crystal & space group & system & theory & remark & result \\
\hline
(010) TaTi$_2$C$_3$ surface & Immm & 4.4 Å thick film & GGA-PBE & - & DOS within ~0.2 eV of E$_F$ 0.387 states/eV per atom \\
(11$\bar{2}$0) BaPtSb surface & P$\bar{6}$m2 & 4.6 Å thick film & r²SCAN & - & DOS within ~0.2 eV of E$_F$ 0.863 states/eV per atom \\
MnPSe$_3$ & R$\bar{3}$ & 2D form, 2 layers thick & LDA & not the ground state & DOS within ~0.2 eV of E$_F$ 0.444 states/eV per atom; spin polarisation of the electronic states near the Fermi level 59.71 %; largest local spin magnetic moment μ$_{spin}$ 3.851 μB \\
(101) Th$_2$Cu surface & I4/mcm & 8.9 Å thick film & r²SCAN & - & DOS within ~0.2 eV of E$_F$ 1.225 states/eV per atom \\
ScCrC$_2$ & P6$_3$/mmc & - & GGA-PBE & - & DOS within ~0.2 eV of E$_F$ 0.461 states/eV per atom \\
(010) NiAg$_2$Cu$_2$Al$_5$ surface & Cm & 6.1 Å thick film & r²SCAN & doubtful & DOS within ~0.2 eV of E$_F$ 0.387 states/eV per atom \\
MnTiSe3 & R3m & sheet, 2 layers & rev-vdW-DF2 & not the ground state & DOS within ~0.2 eV of E$_F$ 0.656 states/eV per atom; spin polarisation of the electronic states near the Fermi level 49.10 %; largest local spin magnetic moment μ$_{spin}$ 3.891 μB \\
VSnS$_3$Se & Cm & - & PBE+D3(BJ) & - & DOS within ~0.2 eV of E$_F$ 0.489 states/eV per atom; spin polarisation of the electronic states near the Fermi level 51.94 %; largest local spin magnetic moment μ$_{spin}$ 0.828 μB \\
(100) Fe$_3$Co surface & Pmma & 7.9 Å thick film & LDA & - & DOS within ~0.2 eV of E$_F$ 1.013 states/eV per atom; spin polarisation of the electronic states near the Fermi level -11.60 %; largest local spin magnetic moment μ$_{spin}$ 2.630 μB \\
VWN2 & Imm2 & (100) surface, 8.5 Å film & GGA-PBE & - & DOS within ~0.2 eV of E$_F$ 0.443 states/eV per atom \\
(100) monoclinic CoGe surface & C2/m & 17.1 Å thick film & GGA-PBE & doubtful: the average over energy may be far from the value at the Fermi level itself, and can even change the other way & DOS within ~0.2 eV of E$_F$ 0.667 states/eV per atom \\
(11$\bar{2}$0) HfAl surface & P$\bar{6}$m2 & 7.7 Å thick film & GGA-PBE & doubtful & DOS within ~0.2 eV of E$_F$ 0.622 states/eV per atom \\
WMoGeSi3 & Amm2 & (010) surface, 6.8 Å film & GGA-PBEsol & - & DOS within ~0.2 eV of E$_F$ 0.713 states/eV per atom \\
Cu$_2$Al$_3$ & P$\bar{3}$m1 & - & LDA & - & DOS within ~0.2 eV of E$_F$ 0.259 states/eV per atom \\
(111) Pt surface & - & 6.8 Å thick film & GGA-PBE & - & DOS within ~0.2 eV of E$_F$ 2.091 states/eV per atom \\
TaHfS₂Te₂ & P2/m, No. 10 & - & LDA & - & DOS within ~0.2 eV of E$_F$ 0.477 states/eV per atom \\
(010) InAl$_5$ surface & C2/m & 9.1 Å thick film & LDA & doubtful & DOS within ~0.2 eV of E$_F$ 0.571 states/eV per atom \\
RhCo & P-6m2 & (11-20) surface, 9.2 Å film & GGA-PBE & - & DOS within ~0.2 eV of E$_F$ 1.265 states/eV per atom; spin polarisation of the electronic states near the Fermi level -37.04 %; largest local spin magnetic moment μ$_{spin}$ 2.090 μB \\
Nb & - & - & GGA-PBE & - & DOS within ~0.2 eV of E$_F$ 1.439 states/eV per atom; avg. Fermi velocity v$_F$ 5.869 10⁵ m/s \\
RuNi & - & film with its surfaces parallel to the (110) planes, approximately 9 Å thick, {100} in cubic notation, with aluminum replacing the outermost ruthenium & PW91 & - & DOS within ~0.2 eV of E$_F$ 1.049 states/eV per atom \\
Li3Ga2 & R-3m & (0001) surface, 13.8 Å film & r²SCAN & - & DOS within ~0.2 eV of E$_F$ 0.372 states/eV per atom \\
(11$\bar{2}$0) hexagonal Ag$_2$O surface & P$\bar{3}$m1 & 4.6 Å thick film & GGA-PBEsol & - & DOS within ~0.2 eV of E$_F$ 0.973 states/eV per atom \\
Cr2SbTe & P-6m2 & (11-20) surface, 6.0 Å film & LDA & - & DOS within ~0.2 eV of E$_F$ 0.626 states/eV per atom; spin polarisation of the electronic states near the Fermi level 17.39 %; largest local spin magnetic moment μ$_{spin}$ 3.255 μB \\
WGeSi & I4mm & (100) surface, 4.9 Å film & revPBE & - & DOS within ~0.2 eV of E$_F$ 0.491 states/eV per atom \\
NiZrP2 & P4/nmm & (100) surface, 3.6 Å film & GGA-PBE & - & DOS within ~0.2 eV of E$_F$ 0.498 states/eV per atom \\
(100) PdAg$_2$ surface & C2/m & 12.7 Å thick film & GGA-PBEsol & - & DOS within ~0.2 eV of E$_F$ 0.344 states/eV per atom \\
(10$\bar{1}$0) Pt$_2$Al$_3$ surface & P$\bar{3}$m1 & 14.6 Å thick film & vdW-DF-cx & - & DOS within ~0.2 eV of E$_F$ 0.249 states/eV per atom \\
(100) YRh$_2$Ge$_2$ surface & I4/mmm & 6.1 Å thick film & r2SCAN+rVV10 & - & DOS within ~0.2 eV of E$_F$ 0.544 states/eV per atom \\
(010) ZrTi$_2$FeNi$_2$ surface & P2$_1$/m & 4.1 Å thick film & GGA-PBEsol & doubtful & DOS within ~0.2 eV of E$_F$ 1.096 states/eV per atom \\
HfTaC2 & P4/mmm & (110) surface, 4.6 Å film & BLYP & - & DOS within ~0.2 eV of E$_F$ 0.283 states/eV per atom \\
Fe3Sn & Fm-3m & (110) surface, 8.4 Å film & rev-vdW-DF2 & - & DOS within ~0.2 eV of E$_F$ 0.948 states/eV per atom; spin polarisation of the electronic states near the Fermi level -45.04 %; largest local spin magnetic moment μ$_{spin}$ 2.566 μB \\
NiPt & - & film with its surfaces parallel to the (110) planes, approximately 8 Å thick, {100} in cubic notation & LDA & - & DOS within ~0.2 eV of E$_F$ 1.769 states/eV per atom; spin polarisation of the electronic states near the Fermi level -33.58 %; largest local spin magnetic moment μ$_{spin}$ 0.665 μB \\